DFT results

Formula, Space group, Case, Method, Remark, Result
amorphous SiO2 with 4.1 OH per nm², -, "O atom (in a molecule with no bond to the surface; bonded to C and Si) of intact adsorbed Si(nPr)(OMe)3, coverage 0.69 per nm²", PBEsol ΔSCF on r2SCAN+rVV10 geometries, "not checked against measurements; one small patch, and a learned potential made the glass; the surface is metastable, as it has a lower form", core-level O 1s binding-energy shift (relative to O bonded to C and Si in gaseous Si(nPr)(OMe)3) 0.08 eV
non-crystalline InGaZnO4, -, "O atom (neighbours Ga at 1.93 Å (which has 4 O), Zn at 2.04 Å (4 O), In at 2.07 Å (5 O), In at 2.45 Å (3 O); 3.47 Å from the defect) at an O vacancy holding one H (charge -1; as H on metal; the missing O was bonded to 1 Ga and 2 Zn; nearest metals Ga at 1.8 Å, Zn at 2.1 Å, In at 2.5 Å, Zn at 3.0 Å and Zn at 3.4 Å)", r2SCAN ΔSCF, "not checked against measurements; a learned potential made the glass; metals trap two of the electrons, and in HSE06 such forms are almost never as stable as charge +1; includes a lasting rearrangement of the glass; without the cell's charged background, about 0.2 eV higher per unit of positive charge", ΔBE(O 1s) relative to the O mean in the defect-free film 0.90 eV
amorphous phase of In-Ga-Zn-O with 1:1:2 cation stoichiometry, -, "O atom (of a hydroxyl; neighbours Zn at 2.13 Å (which has 4 O), In at 2.17 Å (5 O), In at 2.39 Å (5 O); H at 1.018 Å; 1.02 Å from the defect) at interstitial H (charge +1; as a hydroxyl; nearest metals In at 2.5 Å, Zn at 2.5 Å, In at 2.7 Å, In at 2.7 Å and Zn at 2.7 Å)", LAK ΔSCF on r2SCAN geometries, "a learned potential made the glass; without the cell's charged background, about 0.2 eV higher per unit of positive charge", ΔBE(O 1s) relative to the O mean in the defect-free film 1.53 eV
"Si(100)-(2×1), with one OH and one H on each dimer, and every OH on the same side of the row", -, "O atom (in a molecule with no bond to the surface; bonded to C; accepting an H bond from O) of intact adsorbed acetic acid, coverage 0.85 per nm²", HSE06 ΔSCF on r2SCAN+rVV10 geometries, "not checked against measurements; at best metastable, as a reacted form is lower", O 1s CLS vs. C-bonded O in gas-phase AcOH -1.57 eV
amorphous phase of In-Ga-Zn-O with 10:1:1 cation stoichiometry, -, "O atom (neighbours In at 2.17 Å (which has 6 O), In at 2.23 Å (5 O), In at 2.23 Å (5 O), In at 2.27 Å (6 O)), defect-free, melt-quenched sample 4", HSE06 ΔSCF on r2SCAN geometries, not checked against measurements; a learned potential made the glass, ΔBE(O 1s) relative to the O mean in the defect-free film -0.46 eV
adsorbate-free Cu(111), -, "O atom (in OH; bonded to H, and to 3 Cu of the surface) of reacted HO2 (split into OH (on Cu) and O (on Cu)), areal coverage of 1.14 per square nanometer", r2SCAN ΔSCF on r2SCAN+rVV10 geometries, not checked against measurements; other products may be lower, "EB(O 1s) + Φ(adsorbate-free surface) − EB(O 1s of O bonded to 2 H in gas-phase H2O) -3.89 eV; O 1s binding-energy shift excluding final-state relaxation, with the pre-adsorption surface work function added (reference: O bonded to 2 H in gas-phase H2O) 1.07 eV; O 1s binding-energy shift due to final-state effects, relative to oxygen bonded to 2 hydrogen atoms in gaseous H2O, after adding the work function of the surface without adsorbates -4.96 eV"
bare RuAl(110), -, "O atom (in O3Ru; bonded to Ru) of reacted RuO4 (split into O2Ru (on Al and Ru) and 2 × O (on Al and Ru)), coverage 1.00 per nm²", RPBE ΔSCF on r2SCAN+rVV10 geometries, not checked against measurements; other products may be lower, ΔBE(O 1s) vs. O bonded to Ru in RuO4(g) (adsorbate-free surface work function Φ added) -5.25 eV
hafnon (HfSiO4), -, "V_O, charge +2, atom: O with 2 Si at 1.65 to 1.76 Å and 1 Hf at 2.29 Å, 4.2 Å from the defect", r2SCAN ΔSCF, such values missed their lab check, "ΔBE(O 1s) vs. defect-free bulk 1.80 eV; O 1s BE shift due to initial-state effects, relative to the perfect lattice 1.61 eV; final-state relaxation contribution to the O 1s BE shift from the perfect-lattice value 0.19 eV"
In-Zn-O in the amorphous phase (In:Zn at. ratio 1:1), -, "O atom (neighbours In at 2.07 Å (which has 5 O), Zn at 2.12 Å (4 O), In at 2.21 Å (6 O), In at 2.55 Å (5 O); 2.93 Å from the defect) at an O vacancy (charge +2; the missing O was bonded to 3 In; nearest metals In at 1.9 Å, In at 2.1 Å, In at 2.6 Å, Zn at 2.9 Å and Zn at 3.3 Å)", r2SCAN ΔSCF, "not checked against measurements; a learned potential made the glass; without the cell's charged background, about 0.2 eV higher per unit of positive charge", ΔBE(O 1s) relative to the O mean in the defect-free film 0.11 eV
sapphire (Al2O3), -, "H_i-Si_Al associate, charge 0, atom: O with 3 Al at 1.74 to 1.82 Å and 1 O at 2.27 Å, 1.8 Å from the defect", HSE06 ΔSCF on r2SCAN geometries, such values missed their lab check, ΔBE(O 1s) vs. defect-free bulk -1.75 eV
amorphous phase of In-Ga-Zn-O with 4:2:3 cation stoichiometry, -, "O atom (neighbours Ga at 1.81 Å (which has 4 O), Zn at 1.90 Å (4 O), Zn at 1.91 Å (4 O); 3.33 Å from the defect) at an O vacancy holding one H (charge +1; as H on metal; the missing O was bonded to 3 In and 1 Zn; nearest metals In at 1.9 Å, Zn at 2.0 Å, In at 2.5 Å, In at 3.1 Å and Zn at 3.5 Å)", HSE06 ΔSCF on r2SCAN geometries, "not checked against measurements; a learned potential made the glass; without the cell's charged background, about 0.2 eV higher per unit of positive charge", ΔBE(O 1s) relative to the O mean in the defect-free film -0.12 eV
monoclinic HfO2, P21/c, "interstitial N, charge -1, on the O site with 3 Hf at 2.04 to 2.14 Å, atom: O with 1 N at 1.51 Å and 3 Hf at 2.20 to 2.30 Å, 1.5 Å from the defect", r2SCAN ΔSCF, such values missed their lab check, O 1s XPS chemical shift vs. the equivalent site in the defect-free crystal 1.16 eV; ΔEB(O 1s) relative to the perfect-crystal O site average 0.92 eV; initial-state contribution to the O 1s core-level shift relative to the same site in the perfect crystal 1.39 eV; final-state contribution to the O 1s core-level shift relative to the same site in the perfect crystal -0.23 eV
HfO2 film on the GaAs(110) substrate, -, O atom (bonded to 2 Hf at 1.93 to 1.94 Å with an angle of 144°; 2.6 Å into the amorphous HfO2 from the interface) in a stack, PBEsol ΔSCF on HSE06 geometries, atoms' shifts narrowly missed their lab check; one small model of the interface, "O 1s core-electron binding energy shift (ΔCEBE), with the a-HfO2 interior average set to zero -0.77 eV; initial-state contribution to the O 1s core-level shift relative to the mean line inside the amorphous HfO2 -0.67 eV; core-hole screening contribution to the O 1s shift with respect to the average line in the interior of the amorphous HfO2 -0.10 eV"
SiO2/Si(110), -, O atom (bonded to 2 Si at 1.62 to 1.63 Å with an angle of 146°; 5.5 Å into the amorphous SiO2 from the interface) in a stack, r2SCAN ΔSCF on HSE06 geometries, atoms' shifts narrowly missed their lab check; one small model of the interface, "O 1s core-electron binding energy shift (ΔCEBE), with the a-SiO2 interior average set to zero 0.14 eV"
adsorbate-free W(110), -, "O atom (bonded to H and C, and to W of the surface) of intact adsorbed iPrOH, areal coverage of 0.88 per square nanometer", PBEsol ΔSCF on r2SCAN+rVV10 geometries, not checked against measurements, "core-level O 1s binding-energy shift (relative to O bonded to H and C in gaseous iPrOH, after adding the adsorbate-free surface's work function) -0.12 eV"
amorphous phase of In-Ga-Zn-O with 2:2:1 cation stoichiometry, -, "O atom (neighbours Ga at 1.84 Å (which has 4 O), Zn at 1.94 Å (4 O), Ga at 1.97 Å (5 O)), defect-free, melt-quenched sample 2", r2SCAN ΔSCF, not checked against measurements; a learned potential made the glass, ΔBE(O 1s) relative to the O mean in the defect-free film -0.16 eV
adsorbate-free Ru(0001), -, "O atom (in C5H7CuO2; bonded to C, and to Ru of the surface) of the adsorbed product of the step Cu(acac)2 → Cu(acac)* + acac*, areal coverage of 0.99 per square nanometer", RPBE ΔSCF on r2SCAN+rVV10 geometries, not checked against measurements; the product may have lower forms, EB(O 1s) + Φ(adsorbate-free surface) − EB(O 1s of O bonded to 2 H in gas-phase H2O) -4.30 eV
amorphous phase of In-Ga-Zn-O with 3:1:1 cation stoichiometry, -, "O atom (neighbours Ga at 1.85 Å (which has 3 O), Zn at 2.03 Å (5 O), In at 2.26 Å (6 O), In at 2.33 Å (5 O); 2.81 Å from the defect) at an O vacancy holding one H (charge +1; as H on metal; the missing O was bonded to 2 In, 1 Ga and 1 Zn; nearest metals Ga at 1.9 Å, In at 2.4 Å, In at 2.5 Å, Zn at 2.6 Å and In at 3.4 Å)", r2SCAN ΔSCF, "not checked against measurements; a learned potential made the glass; without the cell's charged background, about 0.2 eV higher per unit of positive charge", ΔBE(O 1s) relative to the O mean in the defect-free film 0.11 eV
4H-SiC, "P6_3mc, #186", "O_i-O_i associate, 4H polytype, charge -2, atom: O with 4 Si at 1.77 to 1.88 Å and 1 O at 2.30 Å, part of the defect", PBEsol ΔSCF on r2SCAN geometries, such values missed their lab check, O 1s XPS chemical shift vs. O on the C site (q = +2) -4.22 eV
HfO2/SiO2 gate stack on Si(110), -, "O atom (bonded to 2 Si at 1.61 to 1.67 Å with an angle of 141°; 3.3 Å from the defect's centre; 0.6 Å into the amorphous SiO2 from the Si/SiO2 interface at the channel's lower face) at a Si dangling bond (backed by three Si, a centre of the Pb family) (charge -1; 0.6 Å into the Si from the Si/SiO2 interface at the channel's lower face) in a stack", PBEsol ΔSCF on HSE06 geometries, atoms' shifts narrowly missed their lab check; one small model of the interface, shift in the oxygen 1s binding energy from its average in the interior of the amorphous SiO2 on the channel's upper face in the structure without the defect -1.15 eV; initial-state part of the O 1s shift (relative to the mean line inside the amorphous SiO2 on the channel's upper face without the defect) -0.49 eV; final-state (screening) part of the O 1s shift (relative to the mean line inside the amorphous SiO2 on the channel's upper face without the defect) -0.66 eV
In-Ga-O in the amorphous phase (In:Ga at. ratio 3:1), -, "O atom (neighbours In at 2.13 Å (which has 6 O), In at 2.16 Å (6 O), In at 2.16 Å (6 O), In at 2.18 Å (6 O)), defect-free, melt-quenched sample 1", r2SCAN ΔSCF, not checked against measurements; a learned potential made the glass, ΔBE(O 1s) relative to the O mean in the defect-free film 0.27 eV
amorphous phase of In-Ga-Zn-O with 3:1:2 cation stoichiometry, -, "O atom (neighbours Zn at 1.93 Å (which has 4 O), Zn at 2.11 Å (4 O), In at 2.18 Å (5 O), In at 2.33 Å (5 O); 2.49 Å from the defect) at an O vacancy (charge +2; the missing O was bonded to 1 In and 3 Zn; nearest metals Zn at 2.2 Å, In at 2.3 Å, Zn at 2.5 Å, Zn at 2.5 Å and Zn at 3.4 Å)", r2SCAN ΔSCF, "not checked against measurements; a learned potential made the glass; without the cell's charged background, about 0.2 eV higher per unit of positive charge", ΔBE(O 1s) relative to the O mean in the defect-free film 0.19 eV
non-crystalline In2O3, -, "O atom (neighbours In at 2.09 Å (which has 6 O), In at 2.09 Å (5 O), In at 2.23 Å (5 O); 3.59 Å from the defect) at an O vacancy (charge +2; the missing O was bonded to 3 In; nearest metals In at 2.5 Å, In at 2.9 Å, In at 3.2 Å, In at 3.6 Å and In at 3.8 Å)", r2SCAN ΔSCF, "not checked against measurements; a learned potential made the glass; includes a lasting rearrangement of the glass; without the cell's charged background, about 0.2 eV higher per unit of positive charge", ΔBE(O 1s) relative to the O mean in the defect-free film -0.34 eV
Al2O3 film on the GaN(0001) substrate, -, O atom (bonded to 4 Al at 1.79 to 2.09 Å; 4.9 Å into the amorphous Al2O3 from the interface at the Ga face (0001) of GaN) in a stack, PBEsol ΔSCF on HSE06 geometries, atoms' shifts narrowly missed their lab check; one small model of the interface; the glass has partly ordered, "O 1s core-electron binding energy shift (ΔCEBE), with the a-Al2O3 interior average set to zero 0.24 eV; initial-state contribution to the O 1s core-level shift relative to the mean line inside the amorphous Al2O3 0.26 eV; core-hole screening contribution to the O 1s shift with respect to the average line in the interior of the amorphous Al2O3 -0.02 eV"